crystal & space group & system & functional & remark & result \\
\hline
tantalum & Im-3m, No. 229 & stretched along [111] with all other stress components relaxed to a constant 2 GPa hydrostatic tension, stress and strain in excess of their hydrostatic values & r²SCAN & the structure may change to another form before the highest stress; past the first instability in r2SCAN & smallest Christoffel matrix eigenvalue ρv² over all directions at 20% tensile strain 21.4 GPa; smallest Christoffel matrix eigenvalue ρv² over all directions at 32.5% tensile strain -9.7 GPa \\
the gas-phase dissociative electron attachment e⁻ + GeMe3(OH) → GeMe3 + OH⁻ & - & - & B2GP-PLYP-D3(BJ)//ωB97X-D3(BJ) & not checked against measurements & E$_{th}$ (thermochemical, 0 K) 2.83 eV \\
amorphous InGaZnO$_4$ with a low mass density of 5.24 g cm⁻³ & - & O atom (bonded to 2 In and 1 Ga at 1.83 to 2.14 Å), defect-free, melt-quenched sample 4 & r²SCAN & such values missed their lab check; a learned potential made the glass & ¹⁷O quadrupolar coupling constant C_Q 5.32 MHz; EFG asymmetry parameter η 0.31 \\
a-La$_2$O$_3$ & - & reaction La-O + HF → La-F + H-O of one molecule with one La-O bond, one representative bond of length 2.48 Å between the attacked La (bound to 7 O) and the departing O (bound to 4 La, at 93°, 98° and 103° to the bond) & rev-vdW-DF2 on r²SCAN+rVV10 geometries & the same calculation in r2SCAN+rVV10 missed its lab check on reaction energies; a learned potential made the glass; other bonds change too; the search is unsure in glasses with a metal; the molecule falls apart with no barrier; the attacked bond doesn't fully break & reaction energy relative to the gas-phase molecule and the pristine glass (negative = exothermic) -1.24 eV \\
hydroxylated monoclinic ZrO$_2$ (-111) facet with 4.5 μ-OH groups per nm² & - & C atom (in C9H24N3Zr; bonded to 2 H, N and C; one of 3 alike) of the adsorbed product of the step O-H* + Zr(NEtMe)4 → O-Zr(NEtMe)3* + HNEtMe, adsorbed at an areal density of 0.75/nm² & r²SCAN on r²SCAN+rVV10 geometries & the product may have lower forms & Bader atomic charge q(C) in the electronic ground state 0.36 e; Bader charge on C in the core-hole state, including the charge of the hole -0.70 e; adsorbate Bader electron gain in the core-hole state (overstates charge transfer) 0.16; range of initial-state C 1s core-level shifts among like atoms (max − min) 0.36 eV \\
HN(CH$_3$)$_2$ on Ru(10-11) & - & - & rev-vdW-DF2 & this method missed its lab check & binding energy to the surface (negative if bound) -1.50 eV; E$_f$ [CH$_4$(g)/NH$_3$(g)/H$_2$(g) reference] 0.39 eV \\
the reaction Rh(acac)3* → Rh(CH3C(O)CHC(CH2)O)(acac)2* + H* on Rh(111) precovered with 5.1 O per nm² & - & 1.57 nm² cell, acac: acetylacetonate & harmonic transition-state theory on optB88-vdW//rev-vdW-DF2 & the same calculation in rev-vdW-DF2 missed its lab check on clean surfaces' barriers; any barrier to entering the layer is left out; may be too fast, as any rise to the separated fragments isn't counted & log10 of the reactive sticking probability at 300 °C, assuming no blocking by the layer 0.0 \\
an O vacancy in amorphous In-Ga-Zn oxide (In:Ga:Zn = 1:2:1) & - & Fermi level at the conduction band minimum, against ½O2 & r²SCAN & a learned potential made the glass; not checked against measurements & sample-to-sample standard deviation of E$_{form}$ at the most favourable site, charge state +2 0.29 eV; sample-to-sample standard deviation of E$_{form}$ at the most favourable site, charge state 0 0.15 eV \\
SiC(ads) → C(ads) + Si(ads) on CoAl(110) with Al/Co termination & - & - & rev-vdW-DF2 & not checked against measurements & reaction energy at infinite separation of the adsorbed species -0.61 eV \\
a-SiO$_2$ with an OH site density of 4.1 sites/nm² & - & reaction Ru(tmm)(CO)3 → Ru(tmm)(CO)2* + CO (Ru(tmm)(CO)3 = tricarbonyl(trimethylenemethane)ruthenium) at a full inhibitor layer of 2,2,6,6-tetramethyl-3,5-heptanedione (enol) (bound by Hthd + OH* → C11H19O2* + H2O; 1.4 per nm²), cell footprint 1.45 nm², gas pressure set to 10 Pa & transition-state theory on rev-vdW-DF2//r²SCAN+rVV10 & not checked against measurements; an unconfirmed saddle; one patch of a glass that a learned potential made; the reference layer relaxed to a lower form; the slab has a lower form; with estimated vibrations & E$_a$(from adsorbed state, 250 °C) in the Arrhenius rate law 2.35 eV; decadic logarithm of the rate coefficient in s⁻¹ for reaction out of the adsorbed state at 250 °C -10.7; decadic logarithm of the reverse reaction rate constant, k in s⁻¹, at 250 °C 8.4; log10 of the reaction probability at 250 °C -24.6 \\
gas-phase dissociation OiPr⁻ → MeCHO + CH3⁻ & - & parent molecule: isopropoxyl radical & ωB97M-V//ωB97X-D3(BJ) & not checked against measurements & ΔE of dissociation at 0 K 1.97 eV \\
the gas-phase reaction Ba(dmap)2 → Ba(dmap) + dmap & - & dmap: 1-dimethylamino-2-propoxo & a collision-limit estimate on PBE0-D3(BJ) & not checked against measurements & log₁₀ of the upper-bound high-pressure-limit rate coefficient in s⁻¹ at 200 °C -23.5; log₁₀ of the upper-bound high-pressure-limit rate coefficient in s⁻¹ at 300 °C -15.6; log₁₀ of the upper-bound high-pressure-limit rate coefficient in s⁻¹ at 400 °C -10.1 \\
CH$_3$CCCCH$_2$* + O* → CH$_3$CCCCH* + OH* step on the (110) surface of Mo & - & - & harmonic transition-state theory on optB88-vdW//rev-vdW-DF2 & the same calculation in rev-vdW-DF2 missed its lab check on barriers & log10 of the forward rate constant in s⁻¹ at 200 °C, per site at unit coverages -0.3; log10 of the forward rate constant in s⁻¹ at 300 °C, per site at unit coverages 2.0; log10 of the forward rate constant in s⁻¹ at 400 °C, per site at unit coverages 3.7; log10 k$_b$ (s⁻¹ per site, unit coverages) at 300 °C 6.4 \\
reactant complex of the gas-phase oxidative addition Rh(Me-amd)(CO) + H2O → RhH(Me-amd)(OH)(CO) & - & singlet; Me-amd: N,N'-dimethylacetamidinate & ωB97X-D3(BJ) & - & oxygen–hydrogen distance for the bond that the reaction cleaves 0.97 Å; oxygen-hydrogen bond order from Mayer analysis for the bond that the reaction breaks 0.96; rhodium–oxygen distance for the bond that the reaction forms 2.19 Å; Rh-O MBO (bond formed on reaction) 0.28; rhodium–hydrogen distance for the bond that the reaction forms 2.63 Å; Rh-H MBO (bond formed on reaction) 0.00 \\
antifluorite diiridium phosphide & - & DFT-r2SCAN optimised crystal structure & PBEsol + Boltzmann transport with a constant relaxation time & the same calculation in r2SCAN missed its lab check on Hall coefficients for a constant mean free path; the lattice has imaginary phonons at 295 K in one or more functionals & low-field Hall coefficient R$_0$ at T = 295 K 1.55 ×10⁻¹⁰ m³/C \\
NiSi & Pnma & Ti on Si's site & RPBE on r²SCAN geometries & not checked against measurements & heat of solution of titanium (references: bulk Ti and bulk Si) 0.56 eV \\
uncovered (0001) face of cobalt & - & N atom (in C6H6N; bonded to H and C, and to 2 Co of the surface) of the adsorbed product of the step aniline → NHPh* + H* (aniline dissociates at a bond to H), adsorbed at an areal density of 1.19/nm² & PBEsol ΔSCF on r²SCAN+rVV10 geometries & not checked against measurements; the product may have lower forms & core-level N 1s binding-energy shift (relative to N bonded to 2 H and C in gaseous aniline, after adding the adsorbate-free surface's work function) -1.93 eV \\
TiN(111) slab with F adatoms filling all the positions that would continue the N sublattice & - & aniline adsorbed, surface cell area 0.93 nm² & r²SCAN+rVV10 & not checked against measurements & molecular ΔE$_{ads}$ (negative for binding) -0.57 eV \\
pristine α-Al$_2$O$_3$(0001) & - & Cl atom (in BCl2; bonded to B, and to Al of the surface; one of 2 alike) of reacted BCl3 (split into BCl2 (on Al and O) and Cl (on Al)), adsorbed at an areal density of 0.73/nm² & r²SCAN+rVV10 & other products may be lower & Cl-B bond distance 1.97 Å; Cl–Al bond length to the surface 2.44 Å; vertical distance above the highest heavy atom of the adsorbate-free surface 2.3 Å \\
Ge(001)-(2×1):H surface, apart from the reacting sites & - & reaction H2S(g) → SH* + H* (dissociative adsorption) at the two atoms of one dimer (bare Ge and bare Ge), 2.56 nm² supercell & r²SCAN+rVV10 & - & change in activation energy on including ZPE, with the adsorbed state as the initial state -0.09 eV; zero-point correction to E$_{TS}$, with the separated reactants as the zero of energy -0.02 eV; ΔE$_{ZPE}$ of adsorption, prior to reaction 0.07 eV; difference in zero-point energy between the product and the separated reactants (product minus reactants) 0.05 eV \\
gaseous YH & - & name: yttrium monohydride & binary-encounter-Bethe (BEB) theory on Hartree-Fock orbitals with an ωB97M-V threshold & not checked against measurements; Hartree-Fock's electronic state may differ from DFT's & total electron impact ionisation cross-section at 50 eV 7.34 Å²; total electron impact ionisation cross-section at 70 eV 6.83 Å²; total electron impact ionisation cross-section at 100 eV 6.05 Å²; total electron impact ionisation cross-section at 200 eV 4.28 Å²; total electron impact ionisation cross-section at 500 eV 2.33 Å²; total electron impact ionisation cross-section at 1000 eV 1.38 Å² \\
AlN(0001) with θ(NH$_2$) = 0.75 and θ(NH$_3$) = 0.25 per top-layer Al atom & - & dimethylbis(methylcyclopentadienyl)hafnium adsorbed, cell footprint 1.00 nm², gas pressure set to 10 Pa & transition-state theory on optB88-vdW//r²SCAN+rVV10 & not checked against measurements; the polar slab has an unscreened field & log10 of the equilibrium fractional coverage of the molecular (non-dissociated) precursor state at 250 °C, ignoring its reactions -5.3 \\
formation of the CH$_2$⁺/Br⁻ ion pair in electron collisions with free CH$_2$Br molecules & - & - & B2GP-PLYP-D3(BJ)//ωB97X-D3(BJ) & not checked against measurements & E$_{th}$ (thermochemical, 0 K) 10.35 eV \\
reaction BC* → B* + C* on Ru/Si-terminated CsCl-type RuSi(110) & - & - & harmonic transition-state theory on optB88-vdW//rev-vdW-DF2 & the same calculation in rev-vdW-DF2 missed its lab check on barriers & log10 k$_b$ (s⁻¹ per site, unit coverages) at 300 °C 7.7 \\
adlayer of TiCp on Si/Ti-terminated C54-TiSi2(131) (axes a < b < c) & - & supercell area of 1.11 nm² & rev-vdW-DF2 & - & surface work function at 3.6 adsorbates/nm² 3.81 eV; Bader net charge per adsorbed species (mean) at 3.6/nm² 0.53 e; surface work function at 4.5 adsorbates/nm² 3.35 eV; Bader net charge per adsorbed species (mean) at 4.5/nm² 0.36 e \\
hydroxylated monoclinic HfO$_2$(-111) surface (2.3 terminal OH/nm², 2.3 bridging OH/nm²) & - & C atom (in C12H15HfO; bonded to 3 H and C; one of 2 alike) of the adsorbed product of the step O-Hf(MeCp)2(OMe)* + H2O → O-Hf(MeCp)2(OH)* + MeOH (earlier: Hf(MeCp)2Me(OMe) binds at O-H and loses Me as CH4), adsorbed at an areal density of 0.76/nm² & r²SCAN+rVV10 & the product may have lower forms & C-H bond distance 1.09 Å; length of the C–C bond 1.49 Å; vertical distance above the highest heavy atom of the adsorbate-free surface 2.9 Å \\
bare Pt(111) & - & reaction MoCl5 → MoCl4* + Cl* at a full inhibitor layer of bis(dimethylamino)dimethylsilane (bound by SiMe2(NMe2)2 → SiC6H17N2* + ½ H2; 1.2 per nm²), 1.67 nm² cell, gas at 10 Pa & transition-state theory on optB88-vdW//r²SCAN+rVV10 & not checked against measurements; its electronic state is in doubt; the product can fall back, so it assumes a further step that takes 1 s; with estimated vibrations & log10 of the net turnover frequency in s⁻¹ at 250 °C, neglecting competing reactions 0.5; log10 of the net turnover frequency in s⁻¹ at 400 °C, neglecting competing reactions 0.5; log10 of the net turnover frequency in s⁻¹ at 550 °C, neglecting competing reactions 0.6 \\
MoN & Pnma & Ru on Mo's site, rich limits set by the pure elements or spontaneous vacancies, ignoring other compounds & PBEsol on r²SCAN geometries & not checked against measurements; the perfect host can distort, which makes this less sure & defect formation energy of dissolved Ru, Mo-rich chemical potentials, bulk Ru reference 1.90 eV; defect formation energy of dissolved Ru, N-rich chemical potentials, bulk Ru reference 0.83 eV \\
the gas-phase dissociative electron attachment e⁻ + GeH(vinyl) → Ge(vinyl) + H⁻ & - & - & r²SCAN-D4//ωB97X-D3(BJ) & not checked against measurements & E$_{th}$ (thermochemical, 0 K) 2.17 eV \\
wurtzite Al0.67Sc0.33N with Ga on 50% of the cation sites & - & stress-free, one quasi-random Ga24Sc16Al8N48 cell & r²SCAN+rVV10 & - & mean Bader charge on Ga atoms 1.64 e; mean Bader charge on Al atoms 2.49 e; mean Bader charge on Sc atoms 1.89 e; mean Bader charge on N atoms -1.87 e \\
bare W(110) & - & reaction [C4H10O3P]H* + Ru(EtCp)2 → [C4H10O3P]Ru(EtCp)* + EtCpH (Ru(EtCp)2 = bis(ethylcyclopentadienyl)ruthenium) at a full inhibitor layer of butylphosphonic acid (bound by BuPO3H2 → PC4H10O3* + ½ H2; 5.4 per nm²), 1.48 nm² cell, gas at 10 Pa & transition-state theory on rev-vdW-DF2//r²SCAN+rVV10 & not checked against measurements; from a constrained structure, not a true saddle; the final products' energy is unknown; with estimated vibrations & log10 of the net turnover frequency in s⁻¹ at 150 °C, neglecting competing reactions -79.8; log10 of the net turnover frequency in s⁻¹ at 250 °C, neglecting competing reactions -64.9; log10 of the net turnover frequency in s⁻¹ at 350 °C, neglecting competing reactions -54.8 \\
bare buckled-dimer Si(100)-p(2×2) vs a-HfO$_2$ (6.7 OH/nm²) & - & initial uptake of AsH3 with no inhibitor, precursor gas at 10 Pa & transition-state theory on HSE06-D3(BJ)//r²SCAN+rVV10 (no better than guessing on published processes) & r2SCAN+rVV10 missed its lab check on sticking probabilities; first steps on ideal surfaces, not a film's selectivity; one patch of a glass that a learned potential made; the limits are for a further step that takes 1 s or no time; this approach missed its lab check on selectivity; uptake on HfO2 may be too low & log10(uptake rate on bare Si / uptake rate on HfO$_2$) at 400 °C (lower bound) 4.1; log10(uptake rate on bare Si / uptake rate on HfO$_2$) at 500 °C (lower bound) 3.2; log10(uptake rate on bare Si / uptake rate on HfO$_2$) at 600 °C (lower bound) 1.4; upper limit of log10 selectivity (ratio of uptake rates) for bare Si over HfO$_2$ at 400 °C 16.3; upper limit of log10 selectivity (ratio of uptake rates) for bare Si over HfO$_2$ at 500 °C 13.8; upper limit of log10 selectivity (ratio of uptake rates) for bare Si over HfO$_2$ at 600 °C 13.2 \\